{"compound": "tetragonal HfTa2Au", "space_group": "#129", "method": "DFT (r2SCAN)", "magnetic moment [μB per atom]": 0.00}
{"compound": "orthorhombic CuRuO4", "space_group": "#65", "method": "DFT (r2SCAN)", "magnetic moment [μB per atom]": 0.00}
{"compound": "Zn5In4N6", "space_group": "R-3m", "method": "DFT (r2SCAN)", "magnetic moment [μB per atom]": 0.00}
{"compound": "cubic SrLaAlGeO6", "space_group": "#216", "method": "DFT (r2SCAN)", "magnetic moment [μB per atom]": 0.00}
{"compound": "tetragonal ScRu4Ge2", "space_group": "#136", "method": "DFT (PBEsol)", "magnetic moment [μB per atom]": 0.00}
{"compound": "orthorhombic ThBi2", "space_group": "#62", "method": "r2SCAN+rVV10", "magnetic moment [μB per atom]": 0.00}
{"compound": "orthorhombic LaAg7Zn5", "space_group": "#44", "method": "DFT (r2SCAN)", "magnetic moment [μB per atom]": 0.00}
{"compound": "orthorhombic KAlPaN3", "space_group": "#63", "method": "DFT (r2SCAN)", "magnetic moment [μB per atom]": 0.00}